Simulation summary

- Be2ZrGeN4 (I-42m): DFT (r2SCAN) bulk modulus B 175 GPa
- Zr4N4SeBr2 (R-3m, No. 166): r2SCAN+D4 bulk modulus B 63 GPa
- Pa2PbC (P-3m1, No. 164): DFT (r2SCAN) bulk modulus B 91 GPa
- Sr5Pd4S (P-4m2, No. 115): DFT (r2SCAN) bulk modulus B 43 GPa
- BeSiS3 (Pmna): DFT (r2SCAN) bulk modulus B 46 GPa
- Rb11Ag3O5 (C2/m): r2SCAN+rVV10 bulk modulus B 27 GPa
- Li3In2AlTe6 (I-42d, No. 122): DFT (r2SCAN) bulk modulus B 27 GPa
- Sb8Se3S9 (P-1, No. 2): r2SCAN+rVV10 bulk modulus B 29 GPa
- Zr3GeN (Cmcm, No. 63): DFT (r2SCAN) bulk modulus B 166 GPa
- gadolinium tungstate (Pbcn, No. 60): DFT (r2SCAN) bulk modulus B 34 GPa
- CdZnGe2P4 (I-4, No. 82): DFT (r2SCAN) bulk modulus B 79 GPa
- cesium orthophosphate (Pnma, No. 62): DFT (r2SCAN) bulk modulus B 31 GPa